Calculated properties

[HSE06] K2Cu (space group P6/mmm, hexagonal): E_form = 0.45 eV/atom
[PBEsol] InAl2BP4 (space group Cm, monoclinic): E_form = -0.21 eV/atom
[PBEsol] ordered ZnPbS0.5SeTe0.5 (space group Amm2, orthorhombic): E_form = -0.36 eV/atom
[PBEsol] Ag2GaSbSe4 (space group Cmme, orthorhombic): E_form = -0.22 eV/atom
[MACE-MPA-0 (machine-learned potential)] Co5Fe3 (space group Cmmm, orthorhombic): E_form = -0.02 eV/atom
[r2SCAN+rVV10] Pb4MgSe2Te3 (space group I4mm, tetragonal): E_form = -0.63 eV/atom
[WC] SrYF5 (space group P4/mmm, tetragonal) (remark: doubtful: it includes the strain energy of another functional's geometry): E_form = -4.21 eV/atom
[r2SCAN-L] K4PdP2 (space group R-3m, rhombohedral) (remark: doubtful: it includes the strain energy of another functional's geometry): E_form = -0.37 eV/atom
[MACE-MPA-0 (machine-learned potential)] LaLu5IrSe2 (space group Amm2): E_form = -0.87 eV/atom
[HSE06] VZnCd2Ga3 (space group C2/m, monoclinic) (remark: doubtful: it includes the strain energy of another functional's geometry): E_form = 0.00 eV/atom
[MACE-MPA-0 (machine-learned potential)] CrOs3 (space group Pmmn, orthorhombic): E_form = -0.02 eV/atom
[HSE06] SrNi2Ge2 (space group I4/mmm, tetragonal): E_form = -0.49 eV/atom